Simulation summary

Within r²SCAN on r²SCAN+rVV10 geometries, an isolated slab with 6 metal-atom layers built from bulk ferroelectric Pca21 HfO2 in the (100) orientation (polar axis c, 1×2 cell, bare, doped with 1 Ta for Hf and 1 N for O per 51 Å² cell, dopants in the middle layers) (remark: not checked against measurements; the doped film is only metastable) is found to have an incorporation energy of Ta from monoclinic TaON, with monoclinic HfO2 as by-product of 0.511 eV per Ta and an absolute change in vacuum-level offset upon doping of 0.05 eV.